Crystal, Symmetry, Method, Remark, Frequency ω of the phonon with the highest infrared intensity [1/cm]
LiSrF3, Pm-3m, r2SCAN+rVV10, with a line 82% as strong at 508 cm⁻¹, 130
tetragonal Sr2GaSbO6, I4/m, r2SCAN, with a line 83% as strong at 249 cm⁻¹, 656
CaGa2Te4, I422, r2SCAN, with a line 98% as strong at 110 cm⁻¹, 183